Computed values

| crystal | symmetry | method | DOS(EF) [per eV per atom] |
|---|---|---|---|
| Ni₆Si₂Yb₃ | Im3̄m | r2SCAN | 1.13 |
| CaCo₂P₂ | P3̄m1 | r2SCAN | 0.68 |
| Fe₂InZr₆ | Immm | r2SCAN | 0.88 |
| GePd₈Sb₂ | C2/m | r2SCAN | 0.36 |
| InRu₄Zr₅ | P4/mmm | r2SCAN | 0.31 |
| LaPd₂Rh₃ | P6/mmm | r2SCAN | 0.79 |
| O₁₂Ru₄Sr₃ | I4/mmm | r2SCAN | 0.15 |
| CoPd₂Se₄ | C2/m | r2SCAN | 0.43 |
| B1 thorium monoarsenide | - | r2SCAN+rVV10 | 0.64 |
| Ga₃Mg₁₀Zn₃ | P6̄2m | r2SCAN | 0.34 |
| C₅NiRh₂Sr₄ | C2/m | r2SCAN | 0.39 |
| Au₆InSr₁₂ | Im3̄ | r2SCAN | 0.81 |
| IrPdY₂ | P4/mmm | r2SCAN | 0.63 |
| Sc2Pt3Zn2 | C2/m | r2SCAN | 0.41 |
| VRuRhGa | P4mm | r2SCAN | 0.63 |
| As₂Ni₇P₂Si | I4/mmm | r2SCAN | 0.35 |
| Ge₂LaPtRu | P4/nmm | r2SCAN | 0.42 |
| barium iridate | C2/c | r2SCAN | 0.40 |
| Al₃Ba₄Ge₅ | P6̄m2 | r2SCAN | 0.41 |
| Au₂La₂SiSn | P3m1 | r2SCAN | 0.34 |
| GaNiV₂ | P4/mmm | r2SCAN | 0.92 |
| Cr₂Si₂Sm | I4/mmm | r2SCAN | 0.42 |
| Zr5Ru6Sb | Immm | r2SCAN | 0.43 |
| FeNb₃Se₁₀ | Pm | r2SCAN+rVV10 | 0.29 |
| BCRu₂Y | Cmcm | r2SCAN | 0.70 |
| Al₂CoFeHf₂Pt₂ | P4̄m2 | r2SCAN | 0.30 |
| Al₂CaGa₂ | P4/nmm | r2SCAN | 0.21 |
| Fe₂Ir₃Zn | P4/mmm | r2SCAN | 0.34 |
| CrMnPd6 | P4/mmm | r2SCAN | 0.99 |
| B₆ReTm₂ | Pbam | r2SCAN | 0.19 |
| CaIn₄Mg₂ | I4/mmm | r2SCAN | 0.42 |
| Mn₁₁Si₅ | Pm3̄m | r2SCAN | 0.54 |